formula	case	functional	remark	result
slab of Si(111) whose top-layer atoms are each capped with one H	etch step (*Si)SiI3 → *SiI + SiI2(g) (SiI2 leaving), 1.15 nm² cell	r2SCAN+rVV10	its k-points omit Γ, so the gap may be too wide	vacuum-referenced highest occupied eigenvalue of the slab prior to the step -5.29 eV; pre-reaction lowest unoccupied energy level of the slab with respect to vacuum -3.86 eV; highest occupied orbital energy ε_HOMO of the slab relative to E_vac (post-step, any volatile product removed) -5.22 eV
α-cristobalite SiO2(101) with 4.9 single silanols per nm²	etch step (*O)SiF3 + NH3(g) → *OH + SiF3(NH2)(g) (NH3 breaking the last Si-O back bond; once the site has reacted with 2 HF), 1.63 nm² cell	r2SCAN+rVV10	-	highest occupied orbital energy ε_HOMO of the slab relative to E_vac (post-step, any volatile product removed) -7.79 eV; lowest unoccupied energy level of the slab relative to vacuum after the reaction step and removal of any gaseous product -1.35 eV; outward dipole difference per cell, μ_final − μ_initial, between the surfaces after and before the step, with any gaseous product desorbed 0.36 e Å
bare β-Si3N4(10-10)	etch step Br2(g) → Br (on 1 N) + Br (on 1 Si), with the surface's N-Si parted (Br2 breaking its Br-Br bond), 1.32 nm² cell	r2SCAN+rVV10	-	vacuum-referenced highest occupied eigenvalue of the slab prior to the step -5.13 eV; pre-reaction lowest unoccupied energy level of the slab with respect to vacuum -3.27 eV; dipole change Δμ per cell along the outward surface normal (adsorbed-product state minus starting surface) 0.13 e Å
clean m-HfO₂(1̄11)	1.31 nm² cell	r2SCAN+rVV10	-	valence band edge of the slab, referenced to the vacuum level -6.84 eV; CBM of the slab vs. vacuum -2.36 eV